Simulation summary

When Cu3AsTe4 in Pmn21, #31 is calculated with PBEsol, the θD from elastic constants is 198.9 K. We ran r2SCAN on V5Ir in Cmmm, #65 and found that its volume per atom is 13.2 Å3/atom. When O_C in YRhBC in P4/nmm, #129 (sublattice concentration 1/8) is calculated with r2SCAN, the N(E) within ~0.4 eV of EF is 0.319 states/eV per atom. We ran PBEsol+D3 on V_Si (q = 0) (site 1 of 2) in GeSi5N8 in I-4, #82 (28 atoms/cell) and found that its total spin magnetic moment of the cell is 4 μ_B and its largest on-site spin moment is 0.262 μ_B. When the (110) surface of HfFe2Ge in Fm-3m (8.4 Å film) is calculated with MACE-MPA-0 (machine-learned potential), the surface energy is 1.78 J m⁻². We ran v2-sregTM on BaAgF6(11-20) in R-3m, #166 (film thickness 11.3 Å) and found that its N(E) within ~0.2 eV of EF is 0.444 states/eV per atom. We ran r2SCAN on Pd6Ge2Sb(10-10) in P-62m, #189 (film thickness 6.2 Å) and found that its average nearest-neighbor distance ⟨dNN⟩ is 2.519 Å, its slab thickness d between the centres of the outermost atoms is 4.367 Å and its smallest interatomic separation is 2.460 Å. We ran HSE06 on As_Se in Zn2OSe in I-42d, #122 (sublattice concentration 1/8) (remark: doubtful) and found that its theoretical largest energy gap near the Fermi level is 0.708 eV. We ran r2SCAN+rVV10 on Cs_Ba (8-fold site) in Ba4IrO6 in R-3c, #167 (sublattice concentration 1/16) and found that its total spin magnetic moment of the cell is 5 μ_B and its largest on-site spin moment is 0.681 μ_B. We ran HSE06 on Y5Ga4 in C2/m, #12 and found that its N(E) within ~0.4 eV of EF is 0.556 states/eV per atom. We ran DD-r2SCANH on Si_Cl (q = 0) (site 1 of 2) in SiCl2 in Pnma, #62 (24 atoms/cell) and found that its theoretical highest occupied to lowest unoccupied eigenvalue gap is 2.208 eV, its total spin magnetic moment of the cell is 1 μ_B and its largest on-site spin moment is 0.277 μ_B. We ran HSE06 on Fe2Co3(0001) in R-3m, #166 (film thickness 8.1 Å) (remark: doubtful: it includes the strain energy of another functional's geometry) and found that its surface energy is 2.56 J m⁻².